{"compound": "Li4Ag4Se3S", "space_group": "Cm", "method": "PBEsol", "bulk modulus B_0 [GPa]": 46}
{"compound": "YGaO2S", "space_group": "P4mm", "method": "RS-DDH", "calculated band gap [eV]": 3.73}
{"compound": "K4SSe", "space_group": "P4/mmm", "method": "MS2", "V/N [A^3/atom]": 35.4}
{"compound": "Ag3TiF7 (silver titanium fluoride)", "space_group": "R3m", "system": "under uniaxial strain of +2% in the [11-20] direction", "method": "HSE06", "calculated minimum direct energy gap [eV]": 3.447}
{"compound": "Ag2SnSSe2", "space_group": "Cmc2_1", "method": "PBEsol", "remark": "without LO-TO splitting", "maximum zone-center phonon frequency (no LO-TO splitting) [cm^-1]": 287}
{"compound": "V-W-Sn compound V6WSn", "space_group": "Pm-3", "method": "r²SCAN", "electron-phonon coupling strength λ": 0.465, "electron mean free path (EMFP) at 300 K [nm]": 2.496}
{"compound": "ScCu4Cd", "space_group": "F-43m", "method": "PET-OMAD-S (machine-learned potential)", "bulk modulus B_0 [GPa]": 118}
{"compound": "Ba3Mg2As4 (barium magnesium arsenide)", "space_group": "C2/m", "system": "under 1.5 GPa", "method": "r2SCAN0", "calculated band gap [eV]": 1.00}
{"compound": "L12 AuNi3", "method": "r2SCAN+SOC", "DOS within ~0.2 eV of E_F [states/eV per atom]": 1.401, "max. atomic spin moment m_s [Bohr magnetons]": 0.702, "maximum absolute site-resolved orbital moment m_orb [Bohr magnetons]": 0.042}
{"compound": "Ba2InO3Br", "space_group": "P4/nmm", "system": "under biaxial strain of -1% in the (001) plane", "method": "r²SCAN", "V/N [A^3/atom]": 20.1}
{"compound": "RbKCa2Sb2 (rubidium potassium calcium antimonide)", "space_group": "P4mm", "method": "HSE06", "calculated minimum direct energy gap [eV]": 2.280}
{"compound": "Cu-Al compound Cu2Al", "space_group": "C2/m", "method": "PET-MAD-S 1.6 (machine-learned potential)", "V/N [A^3/atom]": 12.5}
{"compound": "BaAlInO4 (barium aluminum indium oxide)", "space_group": "P6_3", "method": "PBEsol", "ΔE_f [eV atom⁻¹]": -2.42}
{"compound": "zinc-blende ZnS", "space_group": "F-43m", "method": "HSE06", "calculated band gap [eV]": 3.32, "expt.": "band gap 3.54 eV (sphalerite, 298 K)"}
{"compound": "Be4Si3CN8", "space_group": "C2", "system": "under uniaxial strain of -1.2% in the [001] direction", "method": "r²SCAN", "E_strained − E_unstrained [meV per atom]": 1.893, "σ (uniaxial, tension positive) [GPa]": -6.313}
{"compound": "Ca6Se3O2", "space_group": "C2/m", "method": "PET-MAD-S 1.6 (machine-learned potential)", "V/N [A^3/atom]": 22.6}
{"compound": "MgAsSe2Br", "space_group": "C2/m", "method": "r²SCAN", "calculated band gap [eV]": 1.41}
{"compound": "Eu-Ni-Zn-Al compound EuNiZnAl2", "space_group": "I4mm", "method": "HSE06", "DOS within ~0.2 eV of E_F [states/eV per atom]": 0.517, "spin polarization near E_F [%]": 3.86, "G_VRH [GPa]": 26.98, "Hill Young's modulus E_H [GPa]": 71.23, "C11 [GPa]": 94.68, "C12 [GPa]": 40.38}
{"compound": "NaLiCdO2 (sodium lithium cadmium oxide)", "space_group": "C2/m", "system": "under biaxial strain of +2.25% in the (001) plane", "method": "HSEsol", "V/N [A^3/atom]": 13.0}
{"compound": "K2CdSnS4 (potassium cadmium tin sulfide)", "space_group": "I-4", "system": "under 1 GPa", "method": "HSE06", "calculated minimum direct energy gap [eV]": 2.805}
{"compound": "NaLiRaSnSe4", "space_group": "I-4", "system": "under uniaxial strain of +3.6% in the [001] direction", "method": "HSE06", "calculated minimum direct energy gap [eV]": 2.996}
{"compound": "TiMo2Nb3C3 (titanium molybdenum niobium carbide)", "space_group": "R3", "method": "r2SCAN+SOC", "DOS within ~0.2 eV of E_F [states/eV per atom]": 0.443}
{"compound": "HgSnN2", "space_group": "I-42d", "method": "PBEsol", "remark": "without LO-TO splitting", "maximum zone-center phonon frequency (no LO-TO splitting) [cm^-1]": 652}
{"compound": "Ba-Au-In compound Ba2AuIn3", "space_group": "Cm", "system": "under 4 GPa", "method": "r²SCAN", "relative volume variation [%]": -8.595}